Task: estimate the r2SCAN meta-GGA result for an In atom (bonded to 4 O and 1 H; to 5 O without the defect; 2.27 Å from the defect) at an O vacancy holding two H (charge +2; as one H on metal and a hydroxyl; the missing O was bonded to 2 In, 1 Ga and 1 Zn; nearest metals Ga at 1.9 Å, Zn at 2.1 Å, In at 2.3 Å, In at 2.5 Å and Zn at 3.3 Å) in a-InGaZnO4 (cooling rate 3 K/ps) (remark: not checked against measurements; a learned potential made the glass; without the cell's charged background, about 0.2 eV higher per unit of positive charge; with the core hole its sign may differ).
Answer: In 1s XPS binding energy shift (initial-state approximation) referenced to the mean of all In sites in the defect-free film 0.62 eV and In 1s binding energy shift in the initial-state approximation, relative to the same atom without the defect 0.58 eV

Q: What does r2SCAN meta-GGA give for an In atom (neighbours O at 2.03, 2.05, 2.06 and 2.12 Å; nearest metal In at 3.33 Å; 2.32 Å from the defect) at an O vacancy (charge +2; the missing O was bonded to 4 In; nearest metals In at 2.2 Å, In at 2.3 Å, In at 2.3 Å, In at 2.7 Å and In at 3.6 Å) in a-In2O3 (remark: not checked against measurements; a learned potential made the glass; includes a lasting rearrangement of the glass; without the cell's charged background, about 0.2 eV higher per unit of positive charge; with the core hole its sign may differ)?
A: The In 1s XPS binding energy shift (initial-state approximation) referenced to the mean of all In sites in the defect-free film is -0.01 eV and the In 1s binding energy shift in the initial-state approximation, relative to the same atom without the defect is -0.34 eV.

Q: What does r2SCAN meta-GGA give for an In atom (neighbours O at 2.08, 2.09, 2.09, 2.16 and 2.23 Å; nearest metal In at 3.14 Å) in amorphous phase of In-Ga-Zn-O with 10:1:1 cation stoichiometry (quenched, defect-free, sample ID 4) (remark: not checked against measurements; a learned potential made the glass)?
A: The In 1s XPS binding energy shift (initial-state approximation) referenced to the mean of all In sites in the defect-free film is -0.11 eV.

Q: What does r2SCAN meta-GGA give for an In atom (bonded to 5 O and 1 H; to 6 O without the defect; 2.10 Å from the defect) at an O vacancy holding one H (charge +1; as H on metal; the missing O was bonded to 3 In and 1 Zn; nearest metals Zn at 1.9 Å, In at 2.1 Å, In at 2.2 Å, In at 2.4 Å and In at 3.6 Å) in amorphous phase of In-Ga-Zn-O with 4:1:1 cation stoichiometry (remark: not checked against measurements; a learned potential made the glass; without the cell's charged background, about 0.2 eV higher per unit of positive charge; with the core hole its sign may differ)?
A: The In 1s XPS binding energy shift (initial-state approximation) referenced to the mean of all In sites in the defect-free film is -0.40 eV and the In 1s binding energy shift in the initial-state approximation, relative to the same atom without the defect is 0.40 eV.

Task: estimate the r2SCAN meta-GGA result for an In atom (bonded to 6 O; 2.69 Å from the defect) at interstitial H (charge -1; as a hydroxyl; nearest metals Zn at 2.3 Å, In at 2.4 Å, In at 2.7 Å, In at 2.8 Å and In at 3.0 Å) in amorphous phase of In-Ga-Zn-O with 3:1:2 cation stoichiometry (remark: not checked against measurements; a learned potential made the glass; metals trap two of the electrons, and in HSE06 such forms are almost never as stable as charge +1; includes a lasting rearrangement of the glass; without the cell's charged background, about 0.2 eV higher per unit of positive charge; with the core hole its sign may differ).
Answer: In 1s XPS binding energy shift (initial-state approximation) referenced to the mean of all In sites in the defect-free film 0.07 eV and In 1s binding energy shift in the initial-state approximation, relative to the same atom without the defect 0.30 eV

Task: estimate the r2SCAN meta-GGA result for an In atom (bonded to 4 O; to 5 O without the defect; 2.52 Å from the defect) at an O vacancy (charge 0; the missing O was bonded to 3 In; nearest metals In at 1.9 Å, In at 2.5 Å, In at 2.5 Å, In at 3.1 Å and In at 3.3 Å) in amorphous ternary oxide containing indium and zinc in a mole ratio of 5 to 1 (remark: not checked against measurements; a learned potential made the glass; it may ionize in a larger cell; with the core hole its sign may differ).
Answer: In 1s XPS binding energy shift (initial-state approximation) referenced to the mean of all In sites in the defect-free film 0.60 eV and In 1s binding energy shift in the initial-state approximation, relative to the same atom without the defect 0.69 eV

Q: What does r2SCAN meta-GGA give for an In atom (bonded to 6 O; 2.59 Å from the defect) at interstitial H (charge +1; as a hydroxyl; nearest metals Zn at 2.3 Å, In at 2.6 Å, In at 2.7 Å, In at 2.7 Å and Zn at 3.0 Å) in amorphous In-Ga-Zn oxide (In:Ga:Zn = 5:1:3) (remark: not checked against measurements; a learned potential made the glass; without the cell's charged background, about 0.2 eV higher per unit of positive charge; with the core hole its sign may differ)?
A: The In 1s XPS binding energy shift (initial-state approximation) referenced to the mean of all In sites in the defect-free film is 0.39 eV and the In 1s binding energy shift in the initial-state approximation, relative to the same atom without the defect is 0.29 eV.

Task: estimate the r2SCAN meta-GGA result for an In atom (bonded to 5 O; to 6 O without the defect; 2.49 Å from the defect) at an O vacancy (charge 0; the missing O was bonded to 2 In, 1 Ga and 1 Zn; nearest metals In at 1.7 Å, Zn at 1.9 Å, In at 2.5 Å, Ga at 2.6 Å and Zn at 3.5 Å) in amorphous phase of In-Ga-Zn-O with 4:2:3 cation stoichiometry (remark: not checked against measurements; a learned potential made the glass; it may ionize in a larger cell; with the core hole its sign may differ).
Answer: In 1s XPS binding energy shift (initial-state approximation) referenced to the mean of all In sites in the defect-free film 0.49 eV and In 1s binding energy shift in the initial-state approximation, relative to the same atom without the defect 0.12 eV

Q: What does r2SCAN meta-GGA give for an In atom (bonded to 6 O; 2.87 Å from the defect) at interstitial H (charge +1; as a hydroxyl; nearest metals In at 2.6 Å, Ga at 2.6 Å, In at 2.6 Å, Ga at 2.6 Å and In at 2.9 Å) in amorphous phase of In-Ga-Zn-O with 2:1:1 cation stoichiometry (remark: not checked against measurements; a learned potential made the glass; includes a lasting rearrangement of the glass; without the cell's charged background, about 0.2 eV higher per unit of positive charge; with the core hole its sign may differ)?
A: The In 1s XPS binding energy shift (initial-state approximation) referenced to the mean of all In sites in the defect-free film is -0.28 eV and the In 1s binding energy shift in the initial-state approximation, relative to the same atom without the defect is 0.13 eV.

Task: estimate the r2SCAN meta-GGA result for an In atom (bonded to 5 O; 3.50 Å from the defect) at an O vacancy holding one H (charge -1; as H on metal; the missing O was bonded to 2 In, 1 Ga and 1 Zn; nearest metals Zn at 1.9 Å, In at 2.0 Å, In at 2.5 Å, Ga at 2.6 Å and Zn at 3.2 Å) in amorphous phase of In-Ga-Zn-O with 2:1:2 cation stoichiometry (remark: not checked against measurements; a learned potential made the glass; metals trap two of the electrons, and in HSE06 such forms are almost never as stable as charge +1; without the cell's charged background, about 0.2 eV higher per unit of positive charge; with the core hole its sign may differ).
Answer: In 1s XPS binding energy shift (initial-state approximation) referenced to the mean of all In sites in the defect-free film 0.20 eV and In 1s binding energy shift in the initial-state approximation, relative to the same atom without the defect 0.21 eV